We ran PBEsol on r²SCAN geometries on the midpoint of the γ-line for 1/3[1-100] displacement on (0001) in Ti in P6_3/mmc, No. 194 (short-period supercell) (remark: not checked against measurements) and found that its generalized stacking fault energy is 342 mJ/m².

We ran ωB97M-V//ωB97X-D3(BJ) on the gas-phase dissociative ionization e⁻ + Ru(MeCp)(NH2) → Ru(MeCp)⁺ + NH2 + 2 e⁻ (remark: not checked against measurements) and found that its thermochemical reaction threshold ΔE(0 K) is 9.50 eV.